Computed values

[r²SCAN] InGaZnO4 in the amorphous phase, Zn atom (bonded to 4 O; to 5 O without the defect; 1.84 Å from the defect) at an O vacancy (charge 0; the missing O was bonded to 2 In and 2 Zn; nearest metals In at 1.4 Å, Zn at 1.8 Å, In at 2.4 Å, Zn at 2.8 Å and In at 3.8 Å) (remark: such values missed their lab check; a learned potential made the glass): ⁶⁷Zn C_Q = 17.3 MHz, EFG asymmetry parameter η = 0.76